First-principles data

When a parallel bilayer of WSi2N4 in AbBcBbA AbBcBbA stacking (sites lettered from the bottom, anions in capitals) is calculated with r2SCAN+rVV10 (remark: not checked against measurements), the energy relative to AbBcBbA BcCaCcB stacking is 64.37 meV per unit cell and the vdW gap d_vdW (atomic plane to atomic plane) is 3.493 Å. When a parallel bilayer of WSi2N4 on MoSi2N4 in AbBcBbA AbBcBbA stacking (atomic planes listed from the bottom, A/B/C for anions, layers strained to share one in-plane unit cell) is calculated with r2SCAN+rVV10 (remark: not checked against measurements), the energy relative to AbBcBbA BcCaCcB stacking is 63.96 meV per unit cell, the vdW gap d_vdW (atomic plane to atomic plane) is 3.494 Å and the electrostatic potential difference (vacuum above minus vacuum below) is 1.5 mV.